ordered HfTaSeTe₂.₅S₀.₅ (space group Cm, No. 8) / r2SCAN meta-GGA (remark: doubtful: it includes the strain energy of another functional's geometry) / mixing energy relative to HfTaSeTe₃ and HfTaSeS₃ in the Pm structure: -2.081 meV per atom
B2 PdIn, Ca atom occupying an In lattice site (Ca_In), on 1 of 16 sublattice sites / DFT (PBEsol) (remark: doubtful) / substitution energy: -0.63 eV
Hf₅AgSn₃ (space group P6₃/mcm, No. 193), Zr atom occupying a Hf lattice site (Zr_Hf) (7-fold site), on 1 of 20 sublattice sites / r2SCAN meta-GGA / substitution energy: -0.37 eV
ordered Sc₀.₇₅In₀.₂₅N (space group Cmmm, No. 65), neutral vacancy on the Sc sublattice (V_Sc) (site 2 of 3), 32-atom supercell, referenced to the pure elements / DFT (PBEsol) (remark: doubtful) / formation energy E_f: 9.35 eV
Mn₂NiPtS₄O₁₆ (space group C2/m, No. 12) / DFT (PBEsol) / largest normal-mode wavenumber at the simulation cell's Brillouin-zone center: 1206 cm-1 / maximum local spin moment: 4.431 μ_B
NaICl₂ (space group R3̄m, No. 166), neutral vacancy on the Cl sublattice (V_Cl), 28-atom supercell, referenced to the pure elements / WC (remark: doubtful: it includes the strain energy of another functional's geometry) / formation energy E_f: 1.59 eV
Hf₃Te₂ (space group I4/mmm, No. 139), Re atom occupying a Hf lattice site (Re_Hf) (10-fold site), on 1 of 15 sublattice sites / HSE06 hybrid DFT / DOS within ~0.4 eV of EF: 0.315 states/eV per atom
Hf2CN (space group P4/nmm), (110) surface, 4.6 Å film / r2SCAN meta-GGA / work function: 2.55 eV